r2SCAN+SOC gives S substituting for I in Cu2HgI4 [P-42m] (1 in 16) (remark: doubtful: it includes the strain energy of another functional's geometry) an energy of substitution of 0.6 eV.

DFT-PBEsol gives the neutral carbon vacancy in a sheet of C$_{4}$CuN$_{4}$Ni (calculated in a cell of 20 atoms) a calculated largest gap near E$_{F}$ of 1.814 eV and a calculated electronic gap between occupied and empty levels of 0.486 eV.

DFT-r2SCAN gives cubic Rh$_{4}$Sm$_{3}$Y [Im-3m] a formation energy per atom of -0.6 eV per atom.

PET-MAD-S 1.6 (machine-learned potential) gives rhombohedral Rh$_{6}$Ta$_{7}$ [R-3m] a lowest zone-center optical phonon frequency (negative if imaginary) of 70.10 cm-1.

DFT-r2SCAN gives the (11-20) surface of rhombohedral AuCoIn$_{2}$Sb$_{2}$ [R-3m] (thickness t = 4.4 Å) a mean distance to the closest neighbouring atom of 2.572 angstrom, a slab thickness d between the centres of the outermost atoms of 2.966 angstrom and a smallest interatomic separation of 2.482 angstrom.

DFT-HSE06 gives the neutral barium vacancy (next to 3 S and 3 Se) in rhombohedral Ba$_{4}$SSe$_{3}$ [R-3m] (32-atom cell, μ$_{i}$ = μ$_{i}$(pure element)) (remark: doubtful: it includes the strain energy of another functional's geometry) a ΔE$_{f}$ of 8.0 eV.

DFT-r2SCAN predicts that the neutral iridium vacancy in cubic AlCuIrZr [F-43m] (calculated in a cell of 32 atoms) has a mean density of states in a window of roughly ±0.4 eV centred on E$_{F}$ of 0.554 states/eV per atom.

AM05 predicts that a neutral Zn vacancy in ZnTiO3 [P-1] (30-atom cell) has a calculated largest gap near E$_{F}$ of 2.720 eV and a calculated electronic gap between occupied and empty levels of 0.271 eV. In the lab, undoped ZnTiO3 (R-3) shows a band gap of 3.1 eV.

HSEsol predicts that the neutral selenium vacancy (site 2 of 3) in monoclinic Se$_{5}$TeY$_{4}$ [C2/m] (calculated in a cell of 30 atoms) has a calculated largest gap near E$_{F}$ of 1.186 eV.

rVV10 predicts that trigonal AlGaSSe [P-3m1] has an average volume per atom of 24 Å³/atom.

MACE-MPA-0 (machine-learned potential) gives orthorhombic HfRu$_{2}$Ti$_{3}$ [Amm2] a transverse elastic wave velocity in the polycrystal of 2.699 km s⁻¹ and an elastic Debye temperature θ$_{D}$ of 357.1 K.

r2SCAN+D3(BJ)-ATM gives the neutral strontium vacancy (3-fold site) in orthorhombic Pd$_{2}$SnSr$_{5}$ [Fmmm] (calculated in a cell of 32 atoms) a mean density of states in a window of roughly ±0.4 eV centred on E$_{F}$ of 0.495 states/eV per atom.